First-principles data

We ran r²SCAN on Sr2NpZrO6 (strontium neptunium zirconium oxide) (C2/m) and found that its first-neighbor distance r(Zr–O) is 2.10 Å, its first-neighbor distance r(Np–O) is 2.23 Å and its first-neighbor distance r(Sr–O) is 2.50 Å.

When TbPd2Ge (terbium palladium germanide) (Pnma) is calculated with r²SCAN, the 5d-projected electron count per Tb site in the occupied bands is 2.0, the DOS-weighted average of E − E_F over occupied Tb 5d states is -2.85 eV, the 4d-projected electron count per Pd site in the occupied bands is 9.3, the DOS-weighted average of E − E_F over occupied Pd 4d states is -3.55 eV, the 4s-projected electron count per Ge site in the occupied bands is 1.3 and the DOS-weighted average of E − E_F over occupied Ge 4s states is -9.45 eV.